First-principles data

| Compound | Space group | Method | Result |
|---|---|---|---|
| Pa2Ru3Ga | #166 | r2SCAN | ρ_calc 13.21 g/cm³; energy of cohesion 6.26 eV atom⁻¹; DOS at the Fermi level 0.96 per eV per atom |
| RbPoF5 | #107 | r2SCAN | cell volume per atom 32.4 Å³/atom |